{"formula": "KLiInCl5", "sg": "C2/c", "xc": "r²SCAN+rVV10", "normalized first moment of the occupied Cl 3p projected density of states about the VBM [eV]": -1.08}
{"formula": "Rb3Mg2NpSe6", "sg": "C2/m", "xc": "r²SCAN+rVV10", "normalized first moment of the occupied Se 4p projected density of states about the VBM [eV]": -1.48}
{"formula": "UH2Te", "sg": "Pmmn", "xc": "DFT-r2SCAN", "normalized first moment of the occupied Te 5s projected density of states about the VBM [eV]": -11.03, "number of 5p electrons per tellurium atom in filled states": 4.1, "normalized first moment of the occupied Te 5p projected density of states about the VBM [eV]": -2.45}
{"formula": "K2Ag2ThTe4", "sg": "C2/m", "xc": "r²SCAN+rVV10", "normalized first moment of the occupied Th 5f projected density of states about the VBM [eV]": -1.44, "number of 5s electrons per tellurium atom in filled states": 1.8, "normalized first moment of the occupied Te 5s projected density of states about the VBM [eV]": -10.83, "number of 5p electrons per tellurium atom in filled states": 4.7, "normalized first moment of the occupied Te 5p projected density of states about the VBM [eV]": -2.29}
{"formula": "CuIn5Se8", "sg": "C2", "xc": "r²SCAN+rVV10", "normalized first moment of the occupied Se 4p projected density of states about the VBM [eV]": -3.09}
{"formula": "Rb3ScPu2Te6", "sg": "C2/m", "xc": "r²SCAN+rVV10", "normalized first moment of the occupied Pu 5f projected density of states about the VBM [eV]": -0.79, "number of 5s electrons per tellurium atom in filled states": 1.7, "normalized first moment of the occupied Te 5s projected density of states about the VBM [eV]": -10.36, "number of 5p electrons per tellurium atom in filled states": 4.7, "normalized first moment of the occupied Te 5p projected density of states about the VBM [eV]": -2.00}
{"formula": "CsTl2PbCl5", "sg": "Immm", "xc": "r²SCAN+rVV10", "normalized first moment of the occupied Pb 6s projected density of states about the VBM [eV]": -6.28, "number of 6p electrons per lead atom in filled states": 1.3, "number of 3p electrons per chlorine atom in filled states": 5.5, "normalized first moment of the occupied Cl 3p projected density of states about the VBM [eV]": -2.35}
{"formula": "CsBiBr4", "sg": "P21/c", "xc": "r²SCAN+rVV10", "normalized first moment of the occupied Br 4p projected density of states about the VBM [eV]": -1.43}
{"formula": "Ag2HgSnTeS3", "sg": "Cm", "xc": "r²SCAN+rVV10", "normalized first moment of the occupied S 3p projected density of states about the VBM [eV]": -3.35}
{"formula": "Rb2Th(SH)2S2", "sg": "C2/m", "xc": "r²SCAN+rVV10", "normalized first moment of the occupied H 1s projected density of states about the VBM [eV]": -4.46, "number of 3p electrons per sulfur atom in filled states": 4.8, "normalized first moment of the occupied S 3p projected density of states about the VBM [eV]": -1.35}
{"formula": "BaHoCuTe3", "sg": "Cmcm", "xc": "r²SCAN+rVV10", "normalized first moment of the occupied Te 5s projected density of states about the VBM [eV]": -11.03, "number of 5p electrons per tellurium atom in filled states": 4.9, "normalized first moment of the occupied Te 5p projected density of states about the VBM [eV]": -2.65}
{"formula": "K2TlTiBr6", "sg": "P-1", "xc": "r²SCAN+U+rVV10", "normalized first moment of the occupied Ti 3d projected density of states about the VBM [eV]": -2.09, "number of 4p electrons per bromine atom in filled states": 5.5, "normalized first moment of the occupied Br 4p projected density of states about the VBM [eV]": -2.30}